Computed values

Crystal  Symmetry  Functional  Result
lutetium zirconium oxide Lu4Zr3O12  P-1  DFT (r2SCAN)  bulk modulus 176 GPa
C12H9ClN2O  P-1  r²SCAN+rVV10 shifted to the HSE06 gap  refractive index at 589 nm (at 34° from b) 1.53; refractive index at 589 nm (at 22° from a) 1.95; refractive index at 589 nm (at 41° from c) 2.22
ordered Ba0.8Sr0.2Ag  P4/mmm  DFT (r2SCAN)  absorption of a small sphere in water (400 to 700 nm) 20 μm²/μm³; absorption of a small sphere in water (700 to 1350 nm) 18 μm²/μm³
intermetallic Ta2RhAl3  P6_3/mmc  DFT (r2SCAN)  field gradient Vzz (Al) -1.14 ×10²¹ V/m²; field gradient's asymmetry (Al) 0.21; quadrupole coupling size (Al) 4.04 MHz; highest NQR line (Al) 1.20 MHz
intermetallic Cs4AgBi  C2/c  DFT (r2SCAN)  formation energy -0.28 eV/atom
nickel copper germanide Ni3CuGe2  Imma  DFT (r2SCAN)  resistivity times mean free path along worst axis 12.8 ×10⁻¹⁶ Ω m²
intermetallic La3RuAl3Sn2  P-62m  DFT (r2SCAN)  states at the Fermi level per eV per atom of its element (La 5d) 0.61; states at the Fermi level per eV per atom of its element (La 4f) 0.040; states at the Fermi level per eV per atom of its element (Ru 4d) 0.53; states at the Fermi level per eV per atom of its element (Al 3p) 0.26; states at the Fermi level per eV per atom of its element (Sn 5s) 0.007; states at the Fermi level per eV per atom of its element (Sn 5p) 0.13
intermetallic HfIrAl  Cmcm  DFT (r2SCAN)  interband ε2 (0.5 eV) 54; interband ε2 (0.75 eV) 57; interband ε2 (1 eV) 28; interband ε2 (1.25 eV) 15; interband ε2 (1.5 eV) 15; interband ε2 (2 eV) 15